First-principles data

amorphous phase of In-Ga-Zn-O with 3:2:1 cation stoichiometry, O atom (neighbours Ga at 1.83 Å (which has 4 O), Zn at 1.86 Å (4 O), In at 2.17 Å (6 O); 2.95 Å from the defect) at an O vacancy (charge 0; the missing O was bonded to 2 In and 1 Zn; nearest metals In at 1.6 Å, In at 2.3 Å, Ga at 2.8 Å, Zn at 2.9 Å and Ga at 3.4 Å) by r2SCAN ΔSCF (remark: not checked against measurements; a learned potential made the glass) => O 1s core-level shift (CLS) from the mean O binding energy in the pristine film 0.02 eV
a-InGaO (In:Ga = 1:5), O atom (of a hydroxyl; neighbours Ga at 1.94 Å (which has 5 O), In at 2.18 Å (5 O); H at 0.965 Å; 0.96 Å from the defect) at interstitial H (charge -1; as a hydroxyl; nearest metals Ga at 2.4 Å, Ga at 2.7 Å, In at 2.7 Å, Ga at 2.9 Å and Ga at 3.6 Å) by HSE06 ΔSCF on r2SCAN geometries (remark: a learned potential made the glass; metals trap two of the electrons, and in HSE06 such forms are almost never as stable as charge +1; includes a lasting rearrangement of the glass; without the cell's charged background, about 0.2 eV higher per unit of positive charge) => O 1s core-level shift (CLS) from the mean O binding energy in the pristine film 0.79 eV
amorphous ZrO₂ on an amorphous Al₂O₃ substrate, O atom (bonded to 1 H at 1.00 Å and 2 Al at 1.80 to 1.82 Å; bonded to the added H; 2.9 Å into the amorphous Al2O3 from the interface) at interstitial H (charge +1; 2.2 Å into the amorphous Al2O3 from the interface) in a stack by r2SCAN ΔSCF on HSE06 geometries (remark: atoms' shifts narrowly missed their lab check; one small model of the interface; includes a wider rearrangement of the stack) => O 1s core-level shift relative to the same atom in the defect-free structure 1.96 eV
amorphous phase of In-Ga-Zn-O with 5:1:6 cation stoichiometry, O atom (of a hydroxyl; neighbours Zn at 2.05 Å (which has 4 O), In at 2.15 Å (4 O), Zn at 2.24 Å (5 O); H at 0.974 Å; 0.97 Å from the defect) at interstitial H (charge -1; as a hydroxyl; nearest metals Zn at 2.4 Å, Zn at 2.5 Å, In at 2.5 Å, Zn at 2.5 Å and In at 2.9 Å) by r2SCAN ΔSCF (remark: a learned potential made the glass; metals trap two of the electrons, and in HSE06 such forms are almost never as stable as charge +1; includes a lasting rearrangement of the glass; without the cell's charged background, about 0.2 eV higher per unit of positive charge) => O 1s core-level shift (CLS) from the mean O binding energy in the pristine film 1.99 eV
InGaZnO₄ (amorphous, low density, 5.24 g/cm³), O atom (neighbours Zn at 1.90 Å (which has 3 O), Zn at 1.90 Å (3 O), Zn at 1.95 Å (4 O); 2.81 Å from the defect) at an O vacancy holding one H (charge +1; as H on metal; the missing O was bonded to 1 In and 2 Zn; nearest metals In at 1.9 Å, Zn at 2.2 Å, Zn at 2.3 Å, Zn at 3.3 Å and In at 4.1 Å) by HSE06 ΔSCF on r2SCAN geometries (remark: not checked against measurements; a learned potential made the glass; includes a lasting rearrangement of the glass; without the cell's charged background, about 0.2 eV higher per unit of positive charge) => O 1s core-level shift (CLS) from the mean O binding energy in the pristine film -0.36 eV
amorphous HfO₂ layer between (110)-oriented tungsten electrodes with an additional 6.2 oxygen atoms per square nanometre, O atom (bonded to 3 Hf at 2.02 to 2.07 Å; 4.0 Å into the amorphous HfO2 from the electrode's outer plane) in a stack by r2SCAN ΔSCF (remark: atoms' shifts narrowly missed their lab check; one small model of the interface; the stack has a lower, rebuilt form; the shift's zero is unsure by a few tenths of an eV) => O 1s peak shift toward higher binding energy from the average position in a-HfO₂ at 3 to 5.5 Å from the metal surface 0.10 eV
amorphous HfO₂ on an amorphous In₃GaZn₂O₈ substrate, O atom (bonded to 2 Zn at 1.95 to 2.04 Å and 2 In at 2.11 to 2.18 Å; 3.5 Å into the amorphous In3GaZn2O8 from the interface) in a stack by r2SCAN ΔSCF on HSE06 geometries (remark: atoms' shifts narrowly missed their lab check; one small model of the interface) => O 1s core-level shift with respect to the mean binding energy in the a-In₃GaZn₂O₈ interior 0.08 eV
argutite (GeO₂), Zn replacing Ge (Zn_Ge), charge -2, atom: O with 2 Ge at 1.81 Å and 1 Zn at 2.00 Å, 2.0 Å from the defect by r2SCAN ΔSCF (remark: such values missed their lab check) => O 1s BE shift vs. pristine crystal -1.53 eV, O 1s initial-state CLS vs. defect-free bulk -1.67 eV, final-state contribution to the O 1s core-level shift relative to the perfect crystal 0.14 eV
monoclinic HfO₂ (P2₁/c, #14), H at an interstitial site next to a Hf vacancy (Hᵢ–V_Hf), charge -3, atom: O with 3 Hf at 2.03 to 2.15 Å, 2.4 Å from the defect by r2SCAN ΔSCF (remark: such values missed their lab check) => ΔE_B(O 1s) relative to the same site in the perfect lattice -1.37 eV, O 1s XPS chemical shift vs. the mean of all oxygen sites in the defect-free crystal -1.13 eV, O 1s initial-state CLS vs. the equivalent site in defect-free bulk -1.36 eV, core-hole screening component of the oxygen 1s XPS chemical shift vs. the same crystallographic site in the defect-free crystal -0.01 eV
hexagonal La₂O₃ (P3̄m1, #164), H at an interstitial site (Hᵢ), charge +1, atom: O with 1 H at 0.98 Å and 6 La at 2.72 to 3.00 Å, 1.0 Å from the defect by HSE06 ΔSCF on r2SCAN geometries (remark: such values missed their lab check) => ΔE_B(O 1s) relative to the same site in the perfect lattice 2.99 eV, O 1s XPS chemical shift vs. the mean of all oxygen sites in the defect-free crystal 2.73 eV
a-GaZnO (Ga:Zn = 2:1), hydroxyl's O at interstitial H (charge -1; with two electrons trapped on metals) by HSE06 ΔSCF on r2SCAN geometries (remark: a learned potential made the glass; without the cell's charged background, about 0.2 eV higher per unit of positive charge; most sites include a lasting rearrangement of the glass; most sites are probably less stable than at charge +1) => average O 1s binding energy shift of 6 sites with respect to the O average in the defect-free film 1.05 eV, minimum ΔE_B(O 1s) over 6 sites, referenced to the mean for O in the defect-free film 0.51 eV, highest O 1s core-level shift among 6 sites, relative to the mean O 1s binding energy of the defect-free film 1.56 eV
monoclinic Ga₂O₃, Mo replacing Ga (Mo_Ga), charge +3, on the Ga site with 4 O at 1.84 to 1.87 Å, atom: O with 1 Mo at 1.75 Å and 2 Ga at 2.20 to 2.21 Å, 1.8 Å from the defect by r2SCAN ΔSCF (remark: such values missed their lab check) => ΔE_B(O 1s) relative to the same site in the perfect lattice 2.52 eV, O 1s XPS chemical shift vs. the mean of all oxygen sites in the defect-free crystal 2.30 eV, O 1s initial-state CLS vs. the equivalent site in defect-free bulk 3.15 eV, core-hole screening component of the oxygen 1s XPS chemical shift vs. the same crystallographic site in the defect-free crystal -0.63 eV
monoclinic HfO₂(001)/amorphous SiO₂ stack, O atom (bonded to 1 Si at 1.66 Å and 2 Hf at 2.16 to 2.35 Å; 3.1 Å from the defect's centre; 0.4 Å into the monoclinic HfO2 from the interface) at an O vacancy (charge +2; 1.8 Å into the monoclinic HfO2 from the interface) in a stack by r2SCAN ΔSCF on HSE06 geometries (remark: atoms' shifts narrowly missed their lab check; one small model of the interface; atoms move off their sites) => O 1s BE shift vs. the mean BE inside defect-free m-HfO₂ 1.54 eV
amorphous phase of In-Ga-Zn-O with 2:2:1 cation stoichiometry, O atom (of a hydroxyl; neighbours Zn at 1.98 Å (which has 4 O), In at 2.16 Å (5 O); H at 0.983 Å; 0.98 Å from the defect) at interstitial H (charge -1; as a hydroxyl; nearest metals In at 2.5 Å, Zn at 2.5 Å, In at 2.9 Å, Zn at 3.0 Å and In at 3.2 Å) by LAK ΔSCF on r2SCAN geometries (remark: a learned potential made the glass; metals trap two of the electrons, and in HSE06 such forms are almost never as stable as charge +1; includes a lasting rearrangement of the glass; without the cell's charged background, about 0.2 eV higher per unit of positive charge) => O 1s core-level shift (CLS) from the mean O binding energy in the pristine film 0.77 eV
La-doped HfO2/SiO2 on Si(001), O atom (bonded to 1 Si at 1.59 Å and 1 Hf at 1.99 Å with an angle of 140°; 2.5 Å into the amorphous SiO2 from the SiO2/HfO2 interface nearest the channel's lower face) in a stack by HSE06 ΔSCF (remark: atoms' shifts narrowly missed their lab check; one small model of the interface) => O 1s core-level shift relative to the mean binding energy inside the amorphous SiO₂ on the channel's top face -1.73 eV
amorphous Al₂O₃ on an amorphous In₃GaZn₂O₈ substrate, O atom (bonded to 1 Ga at 1.86 Å, 1 Zn at 1.98 Å and 1 In at 2.12 Å; 1.1 Å into the amorphous In3GaZn2O8 from the interface) in a stack by PBEsol ΔSCF on HSE06 geometries (remark: atoms' shifts narrowly missed their lab check; one small model of the interface) => O 1s core-level shift with respect to the mean binding energy in the a-In₃GaZn₂O₈ interior 0.12 eV, initial-state (IS) term of the O 1s core-level shift (CLS) with the mean line inside the amorphous In₃GaZn₂O₈ taken as zero -0.08 eV, electronic relaxation contribution to the O 1s BE shift from the average over interior oxygen atoms of the amorphous In₃GaZn₂O₈ 0.20 eV
amorphous phase of In-Ga-Zn-O with 1:3:2 cation stoichiometry, O atom (neighbours Ga at 1.84 Å (which has 4 O), Zn at 1.88 Å (4 O), Ga at 1.91 Å (5 O); 3.22 Å from the defect) at interstitial H (charge -1; as H on metal; nearest metals Zn at 1.9 Å, In at 1.9 Å, Ga at 2.6 Å, In at 2.8 Å and Zn at 2.8 Å) by r2SCAN ΔSCF (remark: not checked against measurements; a learned potential made the glass; usually not the lowest form at this charge; includes a lasting rearrangement of the glass; without the cell's charged background, about 0.2 eV higher per unit of positive charge) => O 1s core-level shift (CLS) from the mean O binding energy in the pristine film 0.26 eV
SiO2 on Si(110), O atom (bonded to 2 Si at 1.58 to 1.80 Å with an angle of 132°; 0.0 Å from the defect's centre; 5.8 Å into the amorphous SiO2 from the interface) at an O dangling bond (backed by one Si) (charge -1; 5.8 Å into the amorphous SiO2 from the interface) in a stack by r2SCAN ΔSCF on HSE06 geometries (remark: atoms' shifts narrowly missed their lab check; one small model of the interface; atoms move off their sites) => O 1s BE shift (reference: mean peak position inside the amorphous SiO₂, defect absent) -2.51 eV
a-GaZnO (Ga:Zn = 1:5), O atom (neighbours Zn at 1.83 Å (which has 3 O), Zn at 1.89 Å (5 O), Zn at 1.94 Å (4 O); 3.22 Å from the defect) at an O vacancy (charge +2; the missing O was bonded to 4 Zn; nearest metals Zn at 2.3 Å, Zn at 2.7 Å, Zn at 2.8 Å, Zn at 3.4 Å and Zn at 3.7 Å) by LAK ΔSCF on r2SCAN geometries (remark: not checked against measurements; a learned potential made the glass; without the cell's charged background, about 0.2 eV higher per unit of positive charge) => O 1s core-level shift (CLS) from the mean O binding energy in the pristine film -0.86 eV
4H-SiC (P6₃mc, #186), O at an interstitial site next to F at an interstitial site (Oᵢ–Fᵢ), 4H polytype, charge +1, on the C site with 4 Si at 1.88 to 1.90 Å, atom: O with 1 C at 1.40 Å and 2 Si at 1.74 to 1.86 Å, part of the defect by PBEsol ΔSCF on r2SCAN geometries (remark: such values missed their lab check) => O 1s core-level binding energy shift relative to substitutional O on the C site in charge state +2 0.08 eV
TiN(001)/amorphous HfO₂/TiN(001) with an excess of 5.2 O atoms nm⁻², O atom (bonded to 2 Ti at 1.85 to 2.08 Å and 1 Hf at 2.06 Å; 2.4 Å from the defect's centre; 1.5 Å outside the electrode's outer plane) at interstitial F (2.5 Å into the amorphous HfO2 from the electrode's outer plane) in a stack by LAK ΔSCF on r2SCAN geometries (remark: atoms' shifts narrowly missed their lab check; one small model of the interface; the stack has a lower, rebuilt form; includes a wider rearrangement of the stack; atoms move off their sites; the shift's zero is unsure by a few tenths of an eV) => ΔE_B(O 1s) relative to the mean E_B 3 to 5.5 Å from the metal in amorphous HfO₂ without the defect -0.75 eV
H-covered Ru(0001) (θ = 1 ML, fcc sites), O atom (in C3H2CoNO4; bonded to C; one of 3 alike) of reacted Co(CO)3(NO) (turned into C3HCoNO4 (with H from the slab, on H and Ru)), at a coverage of 0.99/nm² by r2SCAN ΔSCF on r2SCAN+rVV10 geometries (remark: not checked against measurements; other products may be lower; a charge-transfer final state, so the main line may lie higher) => O 1s core-level shift (CLS) from O bound to C in gas-phase Co(CO)₃(NO) after conversion to the vacuum scale by adding the adsorbate-free surface's work function -1.93 eV, screening term in ΔE_B(O 1s) relative to C-bound O in Co(CO)₃(NO)(g), with the adsorbate-free work function φ added to the Fermi-referenced E_B -2.33 eV
a-InZnO (In:Zn = 2:1), O atom (of a hydroxyl; neighbours In at 2.13 Å (which has 6 O), In at 2.22 Å (6 O); H at 0.991 Å; 0.99 Å from the defect) at interstitial H (charge -1; as a hydroxyl; nearest metals In at 2.6 Å, Zn at 2.7 Å, In at 2.7 Å, In at 2.7 Å and Zn at 2.8 Å) by LAK ΔSCF on r2SCAN geometries (remark: a learned potential made the glass; it may ionize in a larger cell; metals trap two of the electrons, and in HSE06 such forms are almost never as stable as charge +1; without the cell's charged background, about 0.2 eV higher per unit of positive charge) => O 1s core-level shift (CLS) from the mean O binding energy in the pristine film 0.71 eV
amorphous In-Ga-Zn oxide (In:Ga:Zn = 5:1:3), O atom (neighbours Zn at 1.91 Å (which has 4 O), In at 2.07 Å (5 O), In at 2.18 Å (6 O); 2.35 Å from the defect) at an O vacancy holding one H (charge +1; as H on metal; the missing O was bonded to 2 In, 1 Ga and 1 Zn; nearest metals In at 2.0 Å, In at 2.2 Å, Zn at 2.5 Å, Ga at 2.8 Å and Zn at 3.6 Å) by r2SCAN ΔSCF (remark: not checked against measurements; a learned potential made the glass; the structure isn't a minimum in HSE06; without the cell's charged background, about 0.2 eV higher per unit of positive charge) => O 1s core-level shift (CLS) from the mean O binding energy in the pristine film -0.45 eV
amorphous In-Ga-Zn oxide (In:Ga:Zn = 3:1:2), O atom (of a hydroxyl; neighbours Zn at 1.99 Å (which has 4 O), In at 2.16 Å (6 O), Ga at 2.30 Å (5 O); H at 0.973 Å; 0.97 Å from the defect) at interstitial H (charge +1; as a hydroxyl; nearest metals Zn at 2.5 Å, In at 2.7 Å, Ga at 2.8 Å, Ga at 3.0 Å and In at 3.1 Å) by LAK ΔSCF on r2SCAN geometries (remark: a learned potential made the glass; the structure isn't a minimum in HSE06; without the cell's charged background, about 0.2 eV higher per unit of positive charge) => O 1s core-level shift (CLS) from the mean O binding energy in the pristine film 1.91 eV
amorphous In-Ga oxide (In:Ga = 3:1), O atom (neighbours In at 2.08 Å (which has 5 O), In at 2.08 Å (5 O), In at 2.13 Å (6 O)), defect-free, quenched sample 2 by LAK ΔSCF on r2SCAN geometries (remark: not checked against measurements; a learned potential made the glass) => O 1s core-level shift (CLS) from the mean O binding energy in the pristine film 0.01 eV
Si0.5Ge0.5(100)-(2×1), with one H on each dimer atom, O atom (bonded to 2 Si of the surface) of reacted O3 (split into O (on Si) and O2 (on Ge and Si)), coverage 0.82 per nm² by HSE06 ΔSCF on r2SCAN+rVV10 geometries (remark: not checked against measurements; one random arrangement of the alloy; other products may be lower) => O 1s core-level shift with respect to O bound to another O in gaseous O₃ -5.88 eV
bare RuAl (110) substrate, O atom (bonded to Al and 2 Ru of the surface) of adsorbed atomic O, at a coverage of 1.00/nm² by r2SCAN ΔSCF on r2SCAN+rVV10 geometries (remark: not checked against measurements) => ΔBE(O 1s) vs. O bonded to 2 H in gas-phase H₂O, after adding the work function Φ of the adsorbate-free surface -5.34 eV, initial-state contribution to ΔCEBE(O 1s) w.r.t. O bonded to 2 H in an isolated H₂O molecule, with the work function φ of the adsorbate-free slab added 0.71 eV, core-hole relaxation component of the oxygen 1s binding energy shift relative to O bonded to 2 H in an isolated H₂O molecule, vacuum-aligned by adding the work function of the adsorbate-free slab -6.05 eV
silanol-terminated SiO₂ (α-cristobalite, (101) face) with 4.9 single ≡Si–OH sites per nm², O atom (in C6H20HfN3O3Sn; bonded to Sn and Hf; accepting an H bond from O) of the adsorbed product of the step Hf-O-H* + Sn(NMe2)4 → Hf-O-Sn(NMe2)3* + HNMe2 (earlier: HfCl4 binds at O-H and loses Cl as HCl, then H2O replaces the grafted group's Cl with OH, releasing HCl (three times)), at a coverage of 0.61/nm² by HSE06 ΔSCF on r2SCAN+rVV10 geometries (remark: not checked against measurements; the product may have lower forms) => O 1s binding energy shift relative to O bonded to 2 H in gas-phase H₂O -4.09 eV
amorphous La₂O₃ on an amorphous HfO₂ substrate, O atom (bonded to 1 Hf at 1.96 Å and 2 La at 2.42 to 2.44 Å; 1.5 Å into the amorphous La2O3 from the interface) in a stack by r2SCAN ΔSCF on HSE06 geometries (remark: atoms' shifts narrowly missed their lab check; one small model of the interface) => O 1s core-level shift with respect to the mean binding energy in the a-La₂O₃ interior 0.36 eV
a-GaZnO (Ga:Zn = 5:1), O atom (of a hydroxyl; neighbours Ga at 1.88 Å (which has 4 O), Ga at 1.99 Å (5 O); H at 0.974 Å; 0.97 Å from the defect) at an O vacancy holding two H (charge +2; as one H on metal and a hydroxyl; the missing O was bonded to 3 Ga; nearest metals Ga at 1.8 Å, Ga at 1.9 Å, Ga at 2.2 Å, Ga at 3.4 Å and Ga at 3.7 Å) by HSE06 ΔSCF on r2SCAN geometries (remark: a learned potential made the glass; without the cell's charged background, about 0.2 eV higher per unit of positive charge) => O 1s core-level shift (CLS) from the mean O binding energy in the pristine film 1.69 eV
C-type Sc₂O₃, H at an interstitial site (Hᵢ), charge -1, atom: O with 4 Sc at 2.03 to 2.14 Å, 2.3 Å from the defect by HSE06 ΔSCF on r2SCAN geometries (remark: such values missed their lab check) => O 1s BE shift vs. pristine crystal -0.37 eV